DFT results

Within RPBE//rev-vdW-DF2, the reaction Ru(cymene)(tmm)* → Ru(cyclo[C(C(CH3)2)CHCHC(CH3)CHCH])(tmm)* + H* on Ru(0001) precovered with 1.9 tmm per nm² (1.59 nm² cell, cymene: p-cymene, tmm: trimethylenemethane) (remark: the barrier may be too high, as the path starts above the reactants' lowest state; the reactant is unbound in this method, so this means little) is found to have an activation barrier from the adsorbed reactant of 3.11 eV. Within rev-vdW-DF2, CH3CH2I* → C2H5* + I* on Ir(111) precovered with 1.9 hfac nm⁻² (1.61 nm² cell, hfac: hexafluoroacetylacetonate) (remark: this method missed its lab check on clean surfaces' barriers; further bonds break past the saddle) is found to have an activation barrier from the adsorbed reactant of 0.31 eV and a reverse activation barrier from the separately adsorbed products of 1.40 eV. Within rev-vdW-DF2, the reaction Rh(C2H4)2(acac)* → Rh(C2H4)(acac)* + C2H4* on Rh(111) precovered with 23.5 B per nm² (1.57 nm² cell, acac: acetylacetonate) (remark: this method missed its lab check on clean surfaces' barriers; an adsorbed state may be short-lived; the layer has a lower arrangement that the search missed; the surface itself rearranges; the search may have missed a lower arrangement of the layer) is found to have an activation barrier from the adsorbed reactant of 0.30 eV. the reaction MoH2Cp2* → MoH2(Cp)* + (Cp)* on Mo(110) precovered with 10.3 CO per nm² (periodic surface cell of 1.75 square nanometres) was studied in RPBE//rev-vdW-DF2 (remark: an adsorbate's ring lies on the surface, and has nearly left its metal; an adsorbed state may be short-lived; the saddle has no imaginary mode on a rigid slab; the reactant is unbound in this method, so this means little), where its activation barrier from the adsorbed reactant equals 0.52 eV. Within rev-vdW-DF2, the reaction CoCp(CO)2* → CoCp(CO)* + CO* on Si-terminated CoSi2(111) precovered with 8.1 H per nm² (1.49 nm² cell) (remark: this method missed its lab check on clean surfaces' barriers; the layer has a lower arrangement that the search missed) is found to have an activation barrier from the adsorbed reactant of 0.63 eV and an energy of the transition state relative to the gas-phase reactant of -0.75 eV.